* rhombohedral cesium bismuth zinc chloride CsBiZn2Cl8 [R-3]: r2SCAN+rVV10 shifted to the HSE06 gap direct-transition absorption onset at α = 1 × 10⁴ cm⁻¹ 4.72 eV, calculated energy difference ΔE (absorption onset minus band gap) 0.17 eV, direct-transition absorption onset at α = 10 × 10⁴ cm⁻¹ 4.94 eV, linear absorption coefficient (direct transitions, 589 nm) 0.00 per μm, theoretical maximum power conversion efficiency of a 0.5 μm thick solar cell from direct absorption 0.0 %
* Ca2Pt5Si3 [Ibam]: r2SCAN D(EF) 0.52 per eV per atom